Computed values

Calculations on an O atom (neighbours Zn at 1.96 Å (which has 4 O), In at 2.02 Å (5 O), In at 2.08 Å (5 O)) in amorphous 4:2:3 indium-gallium-zinc oxide (quenched sample no. 5, free of defects, convolved with a 1 eV broadening function, energies calibrated on the observed peak of ZnO) with LAK with a full core hole on r²SCAN geometries (remark: not checked against measurements; a learned potential made the glass) yield an absolute height of the 1st of 4 peaks in the oxygen K-edge absorption spectrum of 0.74 Mb, an O K-edge XAS peak cross-section (peak 2 of 4) of 0.57 Mb, an O K-edge absorption cross section at the 3rd of 4 peaks of 0.78 Mb and an oxygen K-edge X-ray absorption cross section at peak 4 of 4 of 0.57 Mb.

Calculations on an O atom (neighbours Ga at 1.86 Å (which has 5 O), In at 2.02 Å (4 O), In at 2.20 Å (6 O)) in indium gallium oxide (amorphous, 3 In per 1 Ga) (quenched sample no. 7, free of defects, convolved with a 1 eV broadening function, energies calibrated on the observed peak of ZnO) with r²SCAN with a full core hole (remark: not checked against measurements; a learned potential made the glass) yield an absolute height of the 1st of 3 peaks in the oxygen K-edge absorption spectrum of 0.74 Mb, an O K-edge XAS peak cross-section (peak 2 of 3) of 0.73 Mb and an O K-edge absorption cross section at the 3rd of 3 peaks of 0.83 Mb.

Calculations on an O atom (of a hydroxyl; neighbours In at 2.23 Å (which has 5 O), In at 2.31 Å (5 O), In at 2.38 Å (5 O); H at 0.980 Å; 0.98 Å from the defect) at interstitial H (charge +1; as a hydroxyl; nearest metals In at 2.6 Å, In at 2.7 Å, In at 2.8 Å, In at 2.9 Å and In at 2.9 Å) in amorphous In2O3 (1 eV broadening, energy scale calibrated to ZnO's measured peak) with r²SCAN with a full core hole (remark: not checked against measurements; a learned potential made the glass) yield an absolute height of the 1st of 2 peaks in the oxygen K-edge absorption spectrum of 1.05 Mb and an O K-edge XAS peak cross-section (peak 2 of 2) of 1.01 Mb.

With LAK with a full core hole on r²SCAN geometries, we obtain for an O atom (neighbours Ga at 1.81 Å (which has 4 O), Ga at 1.92 Å (5 O), Zn at 1.94 Å (4 O)) in gallium zinc oxide (amorphous, 1 Ga per 1 Zn) (quenched sample no. 3, free of defects, convolved with a 1 eV broadening function, energies calibrated on the observed peak of ZnO) (remark: not checked against measurements; a learned potential made the glass) an absolute height of the 1st of 3 peaks in the oxygen K-edge absorption spectrum of 1.19 Mb, an O K-edge XAS peak cross-section (peak 2 of 3) of 0.84 Mb and an O K-edge absorption cross section at the 3rd of 3 peaks of 0.79 Mb.

Calculations on an O atom (neighbours Ga at 1.92 Å (which has 5 O), In at 2.12 Å (6 O), In at 2.17 Å (5 O)) in indium gallium oxide (amorphous, 2 In per 1 Ga) (quenched sample no. 7, free of defects, convolved with a 1 eV broadening function, energies calibrated on the observed peak of ZnO) with LAK with a full core hole on r²SCAN geometries (remark: not checked against measurements; a learned potential made the glass) yield an absolute height of the 1st of 4 peaks in the oxygen K-edge absorption spectrum of 0.99 Mb, an O K-edge XAS peak cross-section (peak 2 of 4) of 0.67 Mb, an O K-edge absorption cross section at the 3rd of 4 peaks of 0.81 Mb and an oxygen K-edge X-ray absorption cross section at peak 4 of 4 of 0.39 Mb.

With r²SCAN with half a core hole, we obtain for an O atom (neighbours In at 2.02 Å (which has 5 O), In at 2.03 Å (6 O), Zn at 2.09 Å (5 O); 3.99 Å from the defect) at an O vacancy (charge +2; the missing O was bonded to 4 In; nearest metals In at 2.0 Å, In at 2.6 Å, In at 2.6 Å, In at 2.7 Å and In at 3.6 Å) in amorphous 4:1:1 indium-gallium-zinc oxide (smeared by 1 eV, energy axis anchored to the peak position measured for ZnO) (remark: not checked against measurements; a learned potential made the glass; includes a lasting rearrangement of the glass) an absolute height of the 1st of 4 peaks in the oxygen K-edge absorption spectrum of 0.86 Mb, an O K-edge XAS peak cross-section (peak 2 of 4) of 0.82 Mb, an O K-edge absorption cross section at the 3rd of 4 peaks of 0.85 Mb and an oxygen K-edge X-ray absorption cross section at peak 4 of 4 of 0.47 Mb.

Calculations on an O atom (neighbours Ga at 1.83 Å (which has 4 O), Ga at 1.85 Å (4 O), Ga at 1.86 Å (5 O); 2.79 Å from the defect) at an O vacancy (charge +2; the missing O was bonded to 2 Ga; nearest metals Ga at 2.5 Å, Ga at 2.9 Å, Ga at 3.2 Å, Ga at 3.4 Å and Ga at 3.6 Å) in Ga₂O₃ (amorphous) (smeared by 1 eV, energy axis anchored to the peak position measured for ZnO) with LAK with a full core hole on r²SCAN geometries (remark: not checked against measurements; a learned potential made the glass; includes a lasting rearrangement of the glass) yield an absolute height of the 1st of 3 peaks in the oxygen K-edge absorption spectrum of 1.50 Mb, an O K-edge XAS peak cross-section (peak 2 of 3) of 0.96 Mb and an O K-edge absorption cross section at the 3rd of 3 peaks of 0.69 Mb.

With r²SCAN with a full core hole, we obtain for an O atom (neighbours Ga at 1.84 Å (which has 4 O), Ga at 1.98 Å (3 O), In at 2.22 Å (6 O); 3.14 Å from the defect) at an O vacancy (charge 0; the missing O was bonded to 1 In and 2 Ga; nearest metals In at 1.8 Å, Ga at 1.8 Å, Ga at 3.0 Å, Ga at 3.1 Å and Ga at 3.5 Å) in indium gallium oxide (amorphous, 1 In per 5 Ga) (smeared by 1 eV, energy axis anchored to the peak position measured for ZnO) (remark: not checked against measurements; a learned potential made the glass) an absolute height of the 1st of 3 peaks in the oxygen K-edge absorption spectrum of 1.12 Mb, an O K-edge XAS peak cross-section (peak 2 of 3) of 0.76 Mb and an O K-edge absorption cross section at the 3rd of 3 peaks of 0.45 Mb.

Calculations on an O atom (neighbours Zn at 1.86 Å (which has 4 O), Zn at 1.90 Å (4 O), Zn at 1.90 Å (4 O)) in amorphous In-Zn oxide (In:Zn = 1:2) (defect-free, quenched sample 6, 1 eV broadening, energy scale calibrated to ZnO's measured peak) with r²SCAN with half a core hole (remark: not checked against measurements; a learned potential made the glass) yield an absolute height of the 1st of 3 peaks in the oxygen K-edge absorption spectrum of 0.97 Mb, an O K-edge XAS peak cross-section (peak 2 of 3) of 0.97 Mb and an O K-edge absorption cross section at the 3rd of 3 peaks of 0.72 Mb.

Calculations on an O atom (neighbours In at 2.08 Å (which has 6 O), In at 2.17 Å (6 O), In at 2.28 Å (5 O), In at 2.29 Å (6 O)) in amorphous In-Zn oxide (In:Zn = 5:1) (defect-free, quenched sample 7, 1 eV broadening, energy scale calibrated to ZnO's measured peak) with r²SCAN with half a core hole (remark: not checked against measurements; a learned potential made the glass) yield an absolute height of the 1st of 3 peaks in the oxygen K-edge absorption spectrum of 1.28 Mb, an O K-edge XAS peak cross-section (peak 2 of 3) of 1.01 Mb and an O K-edge absorption cross section at the 3rd of 3 peaks of 0.38 Mb.

With r²SCAN with a full core hole, we obtain for an O atom (neighbours Ga at 1.85 Å (which has 4 O), Ga at 1.90 Å (4 O), Ga at 1.94 Å (3 O); 2.88 Å from the defect) at an O vacancy (charge 0; the missing O was bonded to 2 Ga and 1 Zn; nearest metals Ga at 1.6 Å, Ga at 1.7 Å, Zn at 2.6 Å, Ga at 3.0 Å and Ga at 3.3 Å) in gallium zinc oxide (amorphous, 5 Ga per 1 Zn) (smeared by 1 eV, energy axis anchored to the peak position measured for ZnO) (remark: not checked against measurements; a learned potential made the glass) a σ_peak of the O K-edge absorption (single peak) of 1.54 Mb.

Calculations on an O atom (neighbours In at 2.04 Å (which has 4 O), In at 2.13 Å (5 O), In at 2.18 Å (6 O)) in amorphous 2:1:3 indium-gallium-zinc oxide (quenched sample no. 3, free of defects, convolved with a 1 eV broadening function, energies calibrated on the observed peak of ZnO) with r²SCAN with half a core hole (remark: not checked against measurements; a learned potential made the glass) yield an absolute height of the 1st of 3 peaks in the oxygen K-edge absorption spectrum of 0.71 Mb, an O K-edge XAS peak cross-section (peak 2 of 3) of 0.80 Mb and an O K-edge absorption cross section at the 3rd of 3 peaks of 1.11 Mb.

Calculations on an O atom (neighbours Zn at 1.84 Å (which has 4 O), Zn at 1.87 Å (5 O), Zn at 1.93 Å (5 O)) in amorphous 1:3:6 indium-gallium-zinc oxide (quenched sample no. 8, free of defects, convolved with a 1 eV broadening function, energies calibrated on the observed peak of ZnO) with LAK with a full core hole on r²SCAN geometries (remark: not checked against measurements; a learned potential made the glass) yield an absolute height of the 1st of 3 peaks in the oxygen K-edge absorption spectrum of 0.99 Mb, an O K-edge XAS peak cross-section (peak 2 of 3) of 0.50 Mb and an O K-edge absorption cross section at the 3rd of 3 peaks of 0.48 Mb.

With r²SCAN with a full core hole, we obtain for the mean spectrum of 8 random O atoms in gallium zinc oxide (amorphous, 2 Ga per 1 Zn) (quenched sample no. 7, free of defects, convolved with a 1 eV broadening function, energies calibrated on the observed peak of ZnO) (remark: not checked against measurements; a learned potential made the glass) a σ_peak of the O K-edge absorption (single peak) of 1.06 Mb.

With r²SCAN with a full core hole, we obtain for an O atom (neighbours Zn at 2.06 Å (which has 4 O), In at 2.16 Å (5 O), In at 2.20 Å (6 O), In at 2.22 Å (6 O)) in amorphous 2:1:1 indium-gallium-zinc oxide (quenched sample no. 7, free of defects, convolved with a 1 eV broadening function, energies calibrated on the observed peak of ZnO) (remark: not checked against measurements; a learned potential made the glass) an absolute height of the 1st of 3 peaks in the oxygen K-edge absorption spectrum of 0.88 Mb, an O K-edge XAS peak cross-section (peak 2 of 3) of 0.92 Mb and an O K-edge absorption cross section at the 3rd of 3 peaks of 0.66 Mb.

With r²SCAN with half a core hole, we obtain for an O atom (neighbours In at 2.09 Å (which has 4 O), In at 2.17 Å (6 O), In at 2.24 Å (6 O), In at 2.31 Å (6 O)) in amorphous In-Zn oxide (In:Zn = 2:1) (defect-free, quenched sample 1, 1 eV broadening, energy scale calibrated to ZnO's measured peak) (remark: not checked against measurements; a learned potential made the glass) an absolute height of the 1st of 2 peaks in the oxygen K-edge absorption spectrum of 0.95 Mb and an O K-edge XAS peak cross-section (peak 2 of 2) of 1.08 Mb.